First-principles data

HSE06 predicts that an As vacancy close to the interface between Al2O3 and the As-terminated In0.5Ga0.5As(001) surface (site 9.7 Å inside In0.5Ga0.5As from interface 1, where the upper (001) face of In0.5Ga0.5As, terminated by As, meets Al2O3, with 2 Ga and 2 In nearest neighbours) (remark: one site in one model; one charge is only metastable; this method missed its lab check) has a (+3/+1) charge transition level above the VBM of In0.5Ga0.5As of -0.28 eV, an energy from the +3/+1 defect transition level up to the In0.5Ga0.5As CBM of 0.80 eV, a (+3/+1) charge transition level above the a-Al2O3 VBM of 3.78 eV, a (+3/+1) charge transition level below the CBM of amorphous Al2O3 of 1.66 eV, a (+2/+1) charge transition level above the VBM of In0.5Ga0.5As of -0.58 eV and an energy from the +2/+1 defect transition level up to the In0.5Ga0.5As CBM of 1.10 eV.